Compound  Symmetry  Case  Method  Remark  Result
3C-SiC (F-43m) at a substitutional As doping level of 7.6×10²⁰/cm³ (1.56% of C sites)  -  regularly spaced neutral dopants, constrained to the pristine r2SCAN cell, no SO coupling  LAK on r2SCAN geometries  not checked against measurements  E$_V$(doped) − E$_V$(undoped) with the host cores aligned 0.028 eV; VBM spectral weight 94 %; fraction of the valence band edge state on arsenic 4.4 %; doping-induced conduction band edge shift (aligned at the host cores) -0.090 eV; spectral weight P$_{Km}$(k) of the conduction band edge state 99 %; As character at the bottom of the conduction band 1.4 %
α-aluminum(III) oxide  -  Ga incorporated on the Al sublattice (GaAl), 1E20 defects/cm3 of charge -2, Ga relaxes away from the ideal site, phonon scattering by carriers not included  r2SCAN + T-matrix and Boltzmann transport  this method missed its lab check on dopants that give free carriers; the defect's scattering is probably a little low; may not be converged in the phonon mesh  κ$_{lat}$ perpendicular to c at 300 K 26.6 W/mK; lattice contribution to the thermal conductivity in the c direction at 300 K 27.0 W/mK
S substituting for one Si atom in the outermost atomic layer of Si-terminated TaSi$_2$(10$\bar{1}$2)  -  S does not stay on-site when relaxed  BEEF-vdW on rescaled rev-vdW-DF2 geometries  the same calculation in rev-vdW-DF2 missed its lab check on pure metals  S_Si defect formation energy with chemical potentials from gas-phase H$_2$S minus H$_2$ for S and the elemental solid for Si -0.82 eV; segregation energy E$_{seg}$ with respect to the same type of site at a depth of 4.2 Å (negative if this site is favoured) -1.73 eV
180° wall between polar domains on the (21$\bar{3}$0) plane of wurtzite ZnS  -  IDB* domain wall, kink-to-kink distance 2½ cells, elementary step carried by the kinks already present  r2SCAN+rVV10  not checked against measurements; small changes of the gap are unreliable  calculated band gap (of a single domain, on the supercell's k-mesh) 2.78 eV; calculated band gap (with the walls, on the supercell's k-mesh) 2.81 eV; E$_{VBM}$ − E$_{VBM}$(single domain) 0.00 eV; conduction band edge relative to a single domain's 0.03 eV
Pbcn HfO$_2$ (001) slab in vacuum (8 cation layers)  -  indexed with a = 4.9 Å, b = 5.7 Å, c = 5.2 Å, no adsorbates  r2SCAN on r2SCAN+rVV10 geometries  not checked against measurements  γ$_{surf}$ (mean of both faces) 1.80 J m-2; E$_{rel}$ (reference: bulk monoclinic P21/c) 484.5 meV per cation; total energy of the corresponding bulk phase relative to the bulk m-phase (P21/c) 92.7 meV per cation; magnitude of the vacuum-level offset between the two faces 0.00 eV
ruthenium monoaluminide(320)  Pm$\bar{3}$m, #221  unreconstructed vicinal with (110) terraces, next-to-lowest-energy edge termination in PBEsol with chemical potentials halfway between their limits, least coordinated site 8-coordinate Ru, 0.5 Al missing per repeat compared with bulk and terraces  LDA on rescaled PBEsol geometries  not checked against measurements  work function 4.85 eV
amorphous In-Ga-Zn oxide (In:Ga:Zn = 3:2:1)  -  O atom (bonded to 1 In and 2 Ga; 3.59 Å from the defect) at an O vacancy (charge 0; the missing O was bonded to 2 In and 1 Ga; nearest metals In at 1.8 Å, In at 2.3 Å, Ga at 2.6 Å, Ga at 3.0 Å and Ga at 3.3 Å)  r²SCAN  not checked against measurements; a learned potential made the glass; it may ionize in a larger cell; with the core hole its sign may differ  O 1s binding energy shift without final-state effects, relative to the O average in the defect-free film 0.90 eV; O 1s BE shift (initial state only, same atom, defective minus pristine) -0.03 eV
reaction MoCp(CO)2* → Mo(CO)2* + (Cp)* on Mo(110) precovered with 11.4 O per nm²  -  supercell area of 1.75 nm²  rev-vdW-DF2  this method puts whole depositions too far uphill; the layer rearranges into a higher form than its reference, and a lower one may exist; the layer has a lower arrangement that the search missed  energy change of the surface reaction, each species adsorbed on its own 1.81 eV
SiO$_2$ (amorphous) between the (111) faces of two platinum electrodes  -  O atom (bonded to 1 Si at 1.62 Å and 2 Pt at 2.13 to 2.14 Å; 1.5 Å outside the electrode's outer plane) in a stack  LAK ΔSCF on r2SCAN geometries  atoms' shifts narrowly missed their lab check; one small model of the interface; the stack has a lower, rebuilt form; the shift's zero is unsure by a few tenths of an eV  ΔBE(O 1s) vs. the mean in amorphous SiO$_2$ at 3–5.5 Å from the metal -2.00 eV
elemental ruthenium  P6$_3$/mmc, #194  C adatom on the (0001) surface, hcp-site C at the close-packed, square-faceted A step, with 2 C–Ru bond(s) to the step edge and 1 to the terrace, one C every 8.1 Å along the step, on unreconstructed vicinal (01$\bar{1}$9) with alternating A and B steps an average of 10.5 Å apart  GGA-PBEsol  not checked against measurements; on a coarse k-mesh; may be a saddle  relative energy ΔE with respect to the preferred site at the step 0.16 eV
dissociative electron attachment to gas-phase Ag(allyl) yielding allyl⁻ and Ag  -  -  r2SCAN-D4//ωB97X-D3(BJ)  not checked against measurements  E$_{th}$ (thermochemical, 0 K) 0.82 eV
o-Hf$_{0.5}$Zr$_{0.5}$O$_2$(100) on a-Al$_2$O$_3$  -  O atom (bonded to 2 Hf at 2.07 to 2.15 Å and 1 Zr at 2.10 Å; 2.1 Å into the orthorhombic Hf0.5Zr0.5O2 from the interface) in a stack  HSE  one small model of the interface; the alloy is an ordered stand-in  O IAO charge (ground state) -0.79 e
EI fragmentation As(OH)$_2$ + e⁻ → [OH]⁺ + As(OH) + 2e⁻ (gas phase)  -  -  ωB97M-V//ωB97X-D3(BJ)  not checked against measurements  E$_{th}$ (thermochemical, 0 K) 16.52 eV
amorphous SiO$_2$ surface with an OH density of 4.1 nm⁻²  -  (dimethylamino)trimethylsilane adsorbed, 1.45 nm² periodic slab, gas held at 10 Pa  transition-state theory on optB88-vdW//r2SCAN+rVV10  not checked against measurements; one patch of a glass that a learned potential made; the slab has a lower form  log10 θ$_{eq}$ of the intact molecule at 250 °C, neglecting reactions -2.4
freestanding 2H-MoS$_2$ (monolayer, 2% biaxial tensile strain) with one adsorbed Au atom  -  -  rev-vdW-DF2  -  equilibrium charge state at midgap 0.00 e
MgO  Fm-3m  Au on Mg's site, charge -1, no free-carrier scattering, 1e20 defects/cm³  HSE06 (partly with r2SCAN force constants) + T-matrix and Boltzmann transport  the same calculation in r2SCAN missed its lab check on dopants that give free carriers  average defect scattering rate of 2 THz phonons from mass contrast alone 13 ns⁻¹; average defect scattering rate of 3 THz phonons from mass contrast alone 570 ns⁻¹; average defect scattering rate of 4 THz phonons from mass contrast alone 170 ns⁻¹; average defect scattering rate of 6 THz phonons from mass contrast alone 46 ns⁻¹; average defect scattering rate of 8 THz phonons from mass contrast alone 26 ns⁻¹; average defect scattering rate of 12 THz phonons from mass contrast alone 22 ns⁻¹